First-principles data

Calculations on neutral H at an interstitial site in La9ScSn2 (space group P4/mmm, No. 123) (24-atom simulation cell) with HSE06 yield a density of states within about 0.4 eV of the Fermi energy of 0.927 states/eV per atom.
With PBEsol, we obtain for La2Pt3Sn (space group P6_3/mmc, No. 194) a density of states within about 0.4 eV of the Fermi energy of 0.712 states/eV per atom.
With PBEsol, we obtain for neutral C at an interstitial site in BaMg2InGa (space group I4mm, No. 107) (25-atom simulation cell) a density of states within about 0.4 eV of the Fermi energy of 0.492 states/eV per atom.
Calculations on Zr10AlSnSb4 (space group C2, No. 5) with PBEsol yield a density of states within about 0.4 eV of the Fermi energy of 0.740 states/eV per atom.
Calculations on Pd4CuNiIn6 (space group I4/mmm, No. 139) with HSEsol yield a density of states within about 0.4 eV of the Fermi energy of 0.222 states/eV per atom and a formation energy referenced to the P4/mmm phases of Pd2CuIn3 and Pd2NiIn3 of -0.806 meV per atom.
With r2SCAN+rVV10, we obtain for a neutral Co monovacancy (next to 6 Co) in Ta4Co7Ag (space group R-3m, No. 166) (36-atom simulation cell) a density of states within about 0.4 eV of the Fermi energy of 1.019 states/eV per atom, a spin polarisation near the Fermi level of -1.29 %, a cell spin magnetic moment of 36.46 μB and a highest spin magnetic moment among all atomic sites of 1.766 μB.
Calculations on Ba5CaSi12 (space group C2/m, No. 12) (well-separated dopants) with r2SCAN+SOC yield a density of states within about 0.4 eV of the Fermi energy of 0.502 states/eV per atom.
Calculations on an I substitutional on Se in Y3Sb2Se (space group P-3m1, No. 164) (on 1 of 4 sublattice sites) with HSE12s yield a density of states within about 0.4 eV of the Fermi energy of 0.314 states/eV per atom.
With r2SCAN, we obtain for a neutral Ru-on-Pt antisite (site 2 of 5) in RuPt14Pd (space group P4/mmm, No. 123) (32-atom simulation cell) a density of states within about 0.4 eV of the Fermi energy of 1.430 states/eV per atom.
With r2SCAN, we obtain for NbIrCo4 (space group F-43m, No. 216) a density of states within about 0.4 eV of the Fermi energy of 0.961 states/eV per atom, a spin polarisation near the Fermi level of -59.75 % and a highest spin magnetic moment among all atomic sites of 1.946 μB.
With PBEsol, we obtain for a neutral Sn-on-Pd antisite in PdAgCu4Sn2 (space group Pm, No. 6) (32-atom simulation cell) a density of states within about 0.4 eV of the Fermi energy of 0.280 states/eV per atom.
With TM, we obtain for Ge substituting for Bi in Mg3Rh3Bi (space group R-3m) (1 in 4) a density of states within about 0.4 eV of the Fermi energy of 0.378 states/eV per atom.
With PBEsol, we obtain for WTlOBr4 (space group C2/m) a density of states within about 0.4 eV of the Fermi energy of 0.577 states/eV per atom.
With r2SCAN+SOC, we obtain for I substituting for Se in Pd5Se2 (space group P-1) (1 in 8) a density of states within about 0.4 eV of the Fermi energy of 0.601 states/eV per atom.
With HSE06, we obtain for an O substitutional on N (next to 2 Hf, 1 Nb and 3 Zr) in HfZr2NbN4 (space group P2/m, No. 10) (on 1 of 16 sublattice sites) a density of states within about 0.4 eV of the Fermi energy of 0.288 states/eV per atom.
With r2SCAN, we obtain for Nb substituting for Ti (site 3 of 3) in TiWCN (space group P3) (1 in 9) a density of states within about 0.4 eV of the Fermi energy of 0.315 states/eV per atom.